Crystal & Space group & Theory & Remark & Energy of mixing from InAlS2 and InGaS2 in the C2 structure [meV/atom] \\
\hline
indium aluminum gallium sulfide (In2AlGaS4) & C2 & HSE06 hybrid DFT & doubtful: it includes the strain energy of another functional's geometry & 0.241 \\